DFT results

At the DFT (PBE) level, Bi3P in Cm, monoclinic shows an average volume per atom of 31.6 Å³ per atom.
According to DFT (PBE), ordered Ta0.8Nb0.2C in R-3m, rhombohedral has a formation energy from the elements of -0.64 eV atom⁻¹.
At the DFT (PBE) level, YBiAl2O6 in R32 shows an average electron effective mass of 0.39 m_0.
In experiments on unstrained CaS (Fm-3m), the static permittivity is 9.3. At the AM05 level, rocksalt calcium sulphide ((111) biaxial strain, ε = +2.4%) shows a static k value of 12.9.